First-principles data

With EAM (force field), we obtain for fcc Ti a Voigt–Reuss–Hill shear modulus of 46.54 GPa, a VRH-averaged elastic modulus E of 121.7 GPa, an elastic stiffness coefficient c11 of 143.2 GPa, an elastic stiffness coefficient c12 of 86.52 GPa, an elastic stiffness coefficient c44 of 64.91 GPa and a ν (Hill average) of 0.308. Measurements on Ti (P63/mmc) find a Poisson's ratio of 0.32 (commercially pure). Measurements on Ti (hcp, P63/mmc) find a Young's modulus of 110 GPa. Measurements on Ti (hexagonal, P63/mmc) find a shear modulus of 44 GPa.